Simulation summary

With TPSS, we obtain for Mn5NiSnGe (space group Amm2) a DOS within ~0.2 eV of EF of 0.780 states/eV per atom, a spin polarization around the Fermi energy of 3.50 % and a maximum local spin moment of 2.079 μ_B. With PET-OMAD-S (machine-learned potential), we obtain for VMo2TaC4 (space group R3m) (-4.5% biaxial strain in the (10-10) plane, other dimensions held) an E(ε) − E(0) of 101.6 meV per atom and a direction-averaged in-plane stress σip (positive for tension) of -40.15 GPa.